Simulation summary

[r²SCAN] a-InGaZnO4 (low density, 5.24 g/cc), O atom (bonded to 1 In, 1 Ga and 1 Zn; 2.11 Å from the defect) at an O vacancy (charge +2; the missing O was bonded to 2 In, 1 Ga and 1 Zn; nearest metals Zn at 1.9 Å, Ga at 2.0 Å, In at 2.3 Å, In at 3.1 Å and In at 3.6 Å) (remark: such values missed their lab check; a learned potential made the glass; includes a lasting rearrangement of the glass): ¹⁷O NMR quadrupolar coupling parameter C_Q = 4.56 MHz, electric field gradient asymmetry parameter = 0.57